According to r²SCAN+rVV10, a disordered solid solution of ZrSe0.333S2.667 (P21/m, no. 11) has an average nearest-neighbor distance d(Zr–Se) of 2.74 Å, an average nearest-neighbor distance d(Zr–S) of 2.67 Å, an average NN distance d(Se–Se) of 2.34 Å, an average nearest-neighbor distance d(Se–S) of 2.21 Å and an average NN distance d(S–S) of 2.07 Å.
According to DFT (r2SCAN), the (1110) surface of BeS5Zn4 (I-4m2, no. 119) (BeS5Zn4-terminated, with BeS5Zn4 beneath) has a direction-averaged surface stress (tensile positive) of 0.3 N/m.